Simulation summary

Task: estimate the DD-r2SCAN result for Hg_{Hf} in baddeleyite-type HfO2 (net spin 1 μB at charge -1 and 0 μB at charge -2) (remark: the host also self-traps holes; such values missed their lab check).
Answer: E_em^vert (h⁺ capture, initial q = -2) 0.97 eV and vertical optical ionization energy, hole to the valence band, initial charge state -1 2.80 eV